Simulation summary

C40 VSi₂ in P6₄22, #181, -4.5% biaxial strain in the (10-10) plane, other dimensions held
functional: LDA
density of states within about 0.2 eV of the Fermi level: 0.512 states/eV per atom
energy relative to the unstrained cell: 92.41 meV/atom
mean in-plane stress, positive in tension: -30.11 GPa